| crystal | symmetry | case | method | remark | surface energy [J/m²] |
|---|---|---|---|---|---|
| CsRb4I5 | R-3m | (11-20) surface, 10.4 Å film | SG4 | doubtful: it includes the strain energy of another functional's geometry | 0.14 |
| (110)-oriented TiAuZn2 surface | F-43m, No. 216 | 8.8 Å thick layer | LDA | doubtful: it includes the strain energy of another functional's geometry | 1.57 |